Task: estimate the r2SCAN result for CrIr3 in Pmmn.
Answer: field gradient Vzz (Cr) -0.18 ×10²¹ V/m², field gradient's asymmetry (Cr) 0.22, quadrupole coupling size (Cr) 0.661 MHz and highest NQR line (Cr) 0.333 MHz